Computed values

Crystal, Space group, Method, Result
rhombohedral Al2PbSb2O7, R32, DFT (r2SCAN), density ρ 5.24 g/cm³; formation energy with respect to competing phases 40 meV/atom; E_coh per atom 5.05 eV per atom
alpha-VSr2O4, -, PBE+U, density ρ 5.02 g/cm³
antiperovskite Ba3SnO, Pm-3m, DFT (PBE), density ρ 5.49 g/cm³; formation energy with respect to competing phases -46 meV/atom; E_coh per atom 3.82 eV per atom; N(EF) 0.04 per eV per atom
rhombohedral Ag3BiS3 (silver bismuth sulfide), R3c, DFT (r2SCAN), density ρ 6.53 g/cm³; formation energy with respect to competing phases 15 meV/atom; E_coh per atom 3.04 eV per atom
alpha-NaAsF6, -, DFT (r2SCAN), density ρ 3.24 g/cm³; formation energy with respect to competing phases -184 meV/atom; E_coh per atom 3.74 eV per atom
monoclinic BiMg2AlO6 (bismuth magnesium aluminum oxide), C2/m, DFT (r2SCAN), density ρ 5.57 g/cm³; formation energy with respect to competing phases 237 meV/atom; E_coh per atom 4.76 eV per atom
orthorhombic Na3AgS2 (sodium silver sulfide), Ibam, DFT (PBE), density ρ 2.81 g/cm³; formation energy with respect to competing phases -42 meV/atom; E_coh per atom 2.87 eV per atom
RbP2N3S, P21, r²SCAN+rVV10, density ρ 3.16 g/cm³; formation energy with respect to competing phases 6 meV/atom; E_coh per atom 4.42 eV per atom